First-principles data

At the GGA-PBEsol level, Bi2O2Se (bismuth oxyselenide) (space group I4/mmm) (at a pressure of 10 GPa) (remark: without LO-TO splitting) shows a highest zone-center phonon of 480 cm⁻¹.
According to vdW-DF3-opt2, Sc2HfPd (space group P4/mmm) has a formation energy of -0.43 eV per atom.
At the PBEsol+D3(BJ) level, MgSe (magnesium selenide) (space group R3m) (+1% [1-100] uniaxial strain) shows an energy relative to the unstrained cell of 0.320 meV/atom and a uniaxial stress, positive in tension of 0.395 GPa.
According to PBE0, ZnHfO3 (space group R-3) has a calculated smallest direct gap of 6.730 eV.
According to GGA-PBEsol, Mg3CdSSeTe2 (space group Cm) (remark: without LO-TO splitting) has a highest zone-center phonon of 308 cm⁻¹.
At the r²SCAN level, MgCd3S3Te (space group Pmn2_1) (remark: doubtful: two programs disagree under PBEsol) shows a volume of 26.9 Å³ per atom.
According to HSE, TiZrGe2As2 (space group P4mm) (remark: without LO-TO splitting) has a highest zone-center phonon of 266 cm⁻¹.
At the GGA-PBEsol level, CuInGeS4 (space group I-4) shows a volume of 21.7 Å³ per atom.
At the GFN1-xTB (tight binding) level, WMo2S2Se4 (space group Cm) (-1.2% [010] uniaxial strain) shows a calculated band gap of 1.24 eV.
According to HSE, Co4Al3Ge (space group Pmmm) has a calculated band gap of 0.00 eV.
At the GGA-PBEsol level, HfZrPtN (space group P-6m2) shows a formation energy of -1.29 eV per atom.
According to EAM (force field), Ti4CuAl5 (space group P-6m2) has a lowest optical phonon at the zone centre (negative if imaginary) of 29.17 cm⁻¹.